Mn3CoIr2Ge6 in Cmmm
functional: MACE-MPA-0 (machine-learned potential)
remark: doubtful: the cell and its end members may not have kept one structure
mixing energy relative to MnCoGe2 and MnIrGe2 in the P6/mmm structure: -22.05 meV per atom

Sc4InN5 in C2/m
functional: GGA-PBE
remark: doubtful: it includes the strain energy of another functional's geometry
formation energy per atom: -1.43 eV/atom